Simulation summary

gaseous Mg(acnac)2, acnac: 4-methylamino-3-penten-2-onato
functional: PBE0-D3(BJ)
central-atom-to-ligand Mg-N distance: 2.045 angstrom
central-atom-to-ligand Mg-O distance: 1.925 angstrom
IAO partial charge of the central Mg atom: 1.63 e
atoms-in-molecules (AIM) charge of the central Mg atom: 1.74 e

gaseous Mg(NEtMe)(OH)⁻, doublet, anion of: (ethylmethylamido)(hydroxo)magnesium
functional: ωB97X-D3(BJ)
Mg-N internuclear distance: 1.975 angstrom
Mg-O internuclear distance: 1.884 angstrom
nitrogen–magnesium–oxygen angle: 125 deg

gaseous Mg(NMe2)(OH)⁺, doublet, cation of: (dimethylamido)(hydroxo)magnesium
functional: ωB97X-D3(BJ)
remark: a structure keeps a stray imaginary mode
Mg-N internuclear distance: 2.046 angstrom
Mg-O internuclear distance: 1.725 angstrom
nitrogen–magnesium–oxygen angle: 179 deg

gaseous Mg(NCO)2, name: bis(isocyanato)magnesium
functional: ωB97X-D3(BJ)
central atom–ligand distance d(Mg–N): 1.866 angstrom
N–Mg–N interatomic angle: 180 deg

gaseous Mg(NH2)2, name: diamidomagnesium
functional: ωB97X-D3(BJ)
central atom–ligand distance d(Mg–N): 1.891 angstrom
N–Mg–N interatomic angle: 180 deg